First-principles data

Q: What does PBE+D3(BJ) give for a sheet of HfSeTe (space group P3m1) (2 layers) (remark: doubtful)?
A: The work function φ is 4.84 eV.